Simulation summary

Cs3InSb2 (Ibam) was studied in HSE06, where its theoretical E$_g$ (direct) equals 1.26 eV and its theoretical band gap including spin-orbit coupling equals 1.16 eV.

Within r2SCAN, Na6LiAl3Ge2O12 (Pc) is found to have a magnetization M of 0.00 μB/atom.